At the RPBE level, S occupying Ni sites at a symmetric tilt boundary in CsCl-type NiAl (Σ = 5, boundary plane (310), tilt axis [001]) (solute coverage 1.29 atoms/nm²) (remark: not checked against measurements) shows a segregation energy from the same sort of site in bulk NiAl (negative if bound) (most stable site) of -1.54 eV.